{"formula": "anatase TiO2", "sg": "I41/amd", "case": "Mn on Ti's site, net spin 3 μB at charge 0 and 4 μB at charge -1", "xc": "DD-r2SCAN", "remark": "such barriers missed their lab check, and real ones can be far lower", "classical electron capture barrier at charge 0 from the configuration coordinate diagram [eV]": 0.03, "Marcus barrier for conduction-band electron capture by the 0 charge state [eV]": 0.03}
{"formula": "silicon (100) surface (2×1) whose dimers each carry one hydrogen atom and one OH group, with all the groups on the same side of the row", "case": "Cl atom (bonded to Nb; Cl-Nb 2.27 Å) of intact adsorbed NbCl5, coverage 0.85 × 10¹⁴ cm⁻²", "xc": "PBEsol ΔSCF on r2SCAN+rVV10 geometries", "remark": "not checked against measurements; the surface is metastable, as it has a lower form; less sure, as electrons probably drifted into a level that the hole pulls down", "core-level Cl 2p3/2 binding-energy shift relative to Cl bonded to Nb in gaseous NbCl5, a mean over 5 such atoms [eV]": -2.22}
{"formula": "amorphous In-Ga-Zn oxide (In:Ga:Zn = 3:2:1)", "case": "Zn atom (bonded to 5 O at 1.97 to 2.16 Å), defect-free, quenched sample 6", "xc": "HSE06 on r2SCAN geometries", "remark": "such values missed their lab check; a learned potential made the glass; the sign means little, as η is near 1", "⁶⁷Zn C_Q [MHz]": -18.2}
{"formula": "hydroxylated hexagonal La2O3(0001) (10.0 OH/nm²)", "case": "O atom (in C5H7O2; bonded to C, and to 2 La of the surface) of reacted acetylacetone (enol) (split into C5H7O2 (on La) and H (on O)), coverage 0.83 × 10¹⁴ cm⁻²", "xc": "r2SCAN+rVV10", "remark": "one of several forms of this termination; the surface is metastable, as it has a lower form; other products may be lower", "internuclear distance of the oxygen-carbon bond [Å]": 1.28, "shortest O(adsorbate)–La(surface) bond length [Å]": 2.60, "longest O–La bond length to the surface [Å]": 2.65, "perpendicular height above the outermost heavy atom of the adsorbate-free substrate [Å]": 0.3}